- γ-TeO2: derived from the study of a defect (r2SCAN, against HSE06's band edges), and from the study of self-trapping (r2SCAN, with the carrier's self-interaction removed) reaction energy for replacement of a hole by a proton -1.34 eV
- TiNaCsO3 [#63], H_i: derived from the study of a defect (r2SCAN, against HSE06's band edges), and from the study of self-trapping (r2SCAN, with the carrier's self-interaction removed) reaction energy for replacement of a hole by a proton -0.99 eV